First-principles data

HSE predicts that a (010) thin film of nickel vanadium selenide NiV2Se4 (thickness t ≈ 8 Å) has a calculated band gap Eg of 0.0 eV.

LDA predicts that the (001) intermetallic Hf2RuAu6 surface (#12) (6.2 Å thin film) has a calculated band gap Eg of 0.0 eV.

r²SCAN predicts that an isolated sheet of iron niobium sulfide FeNb2S6 (#12) (2L) has a calculated band gap Eg of 0.0 eV.

HSE predicts that a (100) slab of lutetium bismuth oxide LuBiO3 (#62) (12.2 Å thin film) has a calculated band gap Eg of 3.4 eV.